First-principles data

Calculations on interstitial oxygen (O_i) diffusion in NiSi2 in Fm-3m (under 1 bar of O2, as if the solution stayed dilute and no compound formed) with r2SCAN + harmonic transition-state theory (remark: not checked against measurements; beyond the dilute limit, so only a formal value) yield a log₁₀[Φ/(atoms m⁻¹ s⁻¹)] at 100 °C of 18.7, a log₁₀[Φ/(atoms m⁻¹ s⁻¹)] at 400 °C of 18.5 and a log₁₀[Φ/(atoms m⁻¹ s⁻¹)] at 800 °C of 18.5. With r2SCAN+rVV10 + harmonic transition-state theory on rescaled r2SCAN geometries and vibrations, we obtain for F migration by the interstitial mechanism in Ta4N5 in I4/m (on the way F takes a site of N and pushes that atom out, in the fastest direction, along [001], under 1 bar each of HF and H2, as if the solution stayed dilute and no compound formed) (remark: not checked against measurements; one hop wasn't confirmed by a DFT saddle, so a barrier may be higher) a log₁₀[Φ/(atoms m⁻¹ s⁻¹)] at 100 °C of -59.7, a log₁₀[Φ/(atoms m⁻¹ s⁻¹)] at 400 °C of -25.1 and a log₁₀[Φ/(atoms m⁻¹ s⁻¹)] at 800 °C of -8.9. With r2SCAN + harmonic transition-state theory, we obtain for interstitial chlorine (Cl_i) diffusion in RhSi in Pnma (at rest Cl takes a site of Si and pushes that atom out, in the fastest direction, along [010], under 1 bar of Cl2, as if the solution stayed dilute and no compound formed) (remark: not checked against measurements; the small cell strains the saddle, raising its energy; one hop wasn't confirmed by a DFT saddle, so a barrier may be higher) a log₁₀[Φ/(atoms m⁻¹ s⁻¹)] at 100 °C of -66.4, a log₁₀[Φ/(atoms m⁻¹ s⁻¹)] at 400 °C of -28.9 and a log₁₀[Φ/(atoms m⁻¹ s⁻¹)] at 800 °C of -11.5. With r2SCAN + harmonic transition-state theory, we obtain for interstitial helium (He_i) diffusion in AlN2Ti in I41/amd (in the fastest direction, along [001], under 1 bar of He, as if the solution stayed dilute and no compound formed) (remark: not checked against measurements) a log₁₀[Φ/(atoms m⁻¹ s⁻¹)] at 100 °C of -58.7, a log₁₀[Φ/(atoms m⁻¹ s⁻¹)] at 400 °C of -25.4 and a log₁₀[Φ/(atoms m⁻¹ s⁻¹)] at 800 °C of -10.0. With r2SCAN + harmonic transition-state theory, we obtain for interstitial fluorine (F_i) diffusion in CMo2 in Pbcn (in the fastest direction, along [001], under 1 bar of F2, as if the solution stayed dilute and no compound formed) (remark: not checked against measurements) a log₁₀[Φ/(atoms m⁻¹ s⁻¹)] at 100 °C of 7.1, a log₁₀[Φ/(atoms m⁻¹ s⁻¹)] at 400 °C of 11.8 and a log₁₀[Φ/(atoms m⁻¹ s⁻¹)] at 800 °C of 14.0. Calculations on interstitial argon (Ar_i) diffusion in RuSi in Pm-3m (at rest Ar takes a site of Si and pushes that atom out, under 1 bar of Ar, as if the solution stayed dilute and no compound formed) with r2SCAN+rVV10 + harmonic transition-state theory on rescaled r2SCAN geometries and vibrations (remark: not checked against measurements; the small cell strains the interstitial, raising its energy; the small cell strains the saddle, raising its energy) yield a log₁₀[Φ/(atoms m⁻¹ s⁻¹)] at 100 °C of -189.0, a log₁₀[Φ/(atoms m⁻¹ s⁻¹)] at 400 °C of -98.0 and a log₁₀[Φ/(atoms m⁻¹ s⁻¹)] at 800 °C of -55.8. Calculations on interstitial argon (Ar_i) diffusion in NTi2 in P42/mnm (in the fastest direction, along [001], under 1 bar of Ar, as if the solution stayed dilute and no compound formed) with r2SCAN+rVV10 + harmonic transition-state theory on rescaled r2SCAN geometries and vibrations (remark: not checked against measurements; one saddle of the network is mostly a move of host atoms, with an assumed prefactor; in at least one functional the barrier is too small to resolve; rough, as the barrier is comparable to kT) yield a log₁₀[Φ/(atoms m⁻¹ s⁻¹)] at 100 °C of -92.2, a log₁₀[Φ/(atoms m⁻¹ s⁻¹)] at 400 °C of -44.5 and a log₁₀[Φ/(atoms m⁻¹ s⁻¹)] at 800 °C of -22.4. With PBEsol + harmonic transition-state theory on rescaled r2SCAN geometries and vibrations, we obtain for Br migration by the interstitial mechanism in TiAl in P4/mmm (in the fastest direction, along [001], under 1 bar of Br2, as if the solution stayed dilute and no compound formed) (remark: not checked against measurements; run without spin, though r2SCAN would give the crystal moments) a log₁₀[Φ/(atoms m⁻¹ s⁻¹)] at 100 °C of -49.9, a log₁₀[Φ/(atoms m⁻¹ s⁻¹)] at 400 °C of -19.7 and a log₁₀[Φ/(atoms m⁻¹ s⁻¹)] at 800 °C of -5.6. With r2SCAN + harmonic transition-state theory, we obtain for interstitial fluorine (F_i) diffusion in N3Nb4 in I4/mmm (at rest F takes a site of N and pushes that atom out, in the fastest direction, nearly isotropic, under 1 bar of F2, as if the solution stayed dilute and no compound formed) (remark: not checked against measurements; the lowest interstitial has a host atom off its site, which may take a high barrier to reach; beyond the dilute limit, so only a formal value) a log₁₀[Φ/(atoms m⁻¹ s⁻¹)] at 100 °C of -8.7, a log₁₀[Φ/(atoms m⁻¹ s⁻¹)] at 400 °C of 3.6 and a log₁₀[Φ/(atoms m⁻¹ s⁻¹)] at 800 °C of 9.4. With RPBE + harmonic transition-state theory on rescaled r2SCAN geometries and vibrations, we obtain for I migration by the interstitial mechanism in Ni2Al3 in P-3m1 (at rest I takes a site of Al and pushes that atom out, in the fastest direction, along [001], under 1 bar each of HI and H2, as if the solution stayed dilute and no compound formed) (remark: not checked against measurements; the lowest interstitial has a host atom off its site, which may take a high barrier to reach; in the undisturbed crystal it would dissolve less, bind to vacancies much more strongly and perhaps move faster; one saddle of the network is mostly a move of host atoms, with an assumed prefactor; reaching this path from the most stable site may cost more) a log₁₀[Φ/(atoms m⁻¹ s⁻¹)] at 100 °C of -58.8, a log₁₀[Φ/(atoms m⁻¹ s⁻¹)] at 400 °C of -25.0 and a log₁₀[Φ/(atoms m⁻¹ s⁻¹)] at 800 °C of -9.3. With PBEsol + harmonic transition-state theory on rescaled r2SCAN geometries and vibrations, we obtain for interstitial nitrogen (N_i) diffusion in RuTi in Pm-3m (under 1 bar each of NH3 and H2, as if the solution stayed dilute and no compound formed) (remark: not checked against measurements; beyond the dilute limit, so only a formal value) a log₁₀[Φ/(atoms m⁻¹ s⁻¹)] at 800 °C of 12.6. With r2SCAN+rVV10 + harmonic transition-state theory on rescaled r2SCAN geometries and vibrations, we obtain for interstitial boron (B_i) diffusion in CoSi in P213 (under 1 bar each of B2H6 and H2, as if the solution stayed dilute and no compound formed) (remark: not checked against measurements) a log₁₀[Φ/(atoms m⁻¹ s⁻¹)] at 100 °C of -32.6, a log₁₀[Φ/(atoms m⁻¹ s⁻¹)] at 400 °C of -5.7 and a log₁₀[Φ/(atoms m⁻¹ s⁻¹)] at 800 °C of 7.0.